DFT results

Calculations on Ti$_2$Co$_2$Ag (P4/mbm, No. 127) with DFT (PBEsol) (remark: without LO-TO splitting) yield a top zone-centre optical mode of 309 1/cm.